Simulation summary

- the reaction CHNH* → CH* + NH* on Mo(321): harmonic transition-state theory on RPBE//rev-vdW-DF2 log10 of the forward rate constant in s⁻¹ (200 °C) 6.3, log10 of the forward rate constant in s⁻¹ (300 °C) 7.5, log10 of the forward rate constant in s⁻¹ (400 °C) 8.4, log10 of the backward rate constant in s⁻¹ (300 °C, per site at unit coverages) -1.5
- reaction Ru(CH3)Cp(CO)2* + O* → Ru(CH3)Cp(CO)* + CO2* on Ru(0001): harmonic transition-state theory on rev-vdW-DF2 (remark: this method missed its lab check on barriers; a lower path, on which other bonds change too, may exist) log10 of the forward rate constant in s⁻¹ (200 °C, per site at unit coverages) -6.1, log10 of the forward rate constant in s⁻¹ (300 °C, per site at unit coverages) -2.8, log10 of the forward rate constant in s⁻¹ (400 °C, per site at unit coverages) -0.5, log10 of the backward rate constant in s⁻¹ (300 °C, per site at unit coverages) 4.4